- Ga4GeAs2Se(102) surface (space group #121): r²SCAN+rVV10 surface energy per unit area 0.83 J/m²
- Ge2TeSe(001) surface (space group #6): r²SCAN+rVV10 surface energy per unit area 0.33 J/m²
- Co14FeGe(001) surface (space group #123): r²SCAN surface energy per unit area 2.10 J/m²
- ZrSr7Si6O21(11-20) surface (space group #148): r²SCAN surface energy per unit area 1.22 J/m²
- KPtGe2 (space group Cmcm), (100) surface: r²SCAN surface energy per unit area 0.46 J/m²
- OsReTi2(311) surface (space group #225): r²SCAN+rVV10 surface energy per unit area 3.62 J/m²
- KNaMg3O4 (space group P-1), (10-1) surface: r²SCAN surface energy per unit area 0.73 J/m²
- Al16Fe7Ti6(100) surface (space group #225): r²SCAN surface energy per unit area 1.94 J/m²